First-principles data

According to DFT-r2SCAN, Y2MgIr4Si3 (P-4m2) has a plasma frequency of 3.90 eV, a rms Fermi velocity of 4.06 ×10⁵ m/s, a resistivity times mean free path of 14.7 ×10⁻¹⁶ Ω m², a lowest plasma frequency of 3.47 eV, a highest plasma frequency of 4.09 eV and a resistivity times mean free path along best axis of 13.7 ×10⁻¹⁶ Ω m². According to DFT-r2SCAN, Li4RaN2 (I4_1/amd) has an electron mass (in the ab plane) of 0.29 m_e and an electron mass (along c) of 0.23 m_e. According to DFT-r2SCAN, Sc3Pt4In (Pmma) has a resistivity times mean free path along worst axis of 13.8 ×10⁻¹⁶ Ω m². According to DFT-r2SCAN, ScTiNi2Sn2 (R3m) has an interband ε2 (3 eV) of 18 and an interband ε2 (5 eV) of 8.9.